Simulation summary

H6S2IBr [R3m] by PBEsol+D3(BJ) (remark: doubtful: it relaxed to a cell whose proportions differ from the given one's by over 8%) -> formation energy -0.4 eV/atom